DFT results

1. Al4CdGaInLa in P4mm: LDA (remark: doubtful: it includes the strain energy of another functional's geometry) energy of mixing ΔE_mix (reference states: LaCdGa2Al4 and LaCdIn2Al4, both in space group P4/mmm) 3.319 meV per atom